Simulation summary

Within r2SCAN, Nd3CuO6 (P2/m) is found to have a volume of 14.1 Å³/atom.
Ti6Hg2C5 (P6_3/mmc) was studied in r2SCAN+rVV10, where its volume equals 12.5 Å³/atom.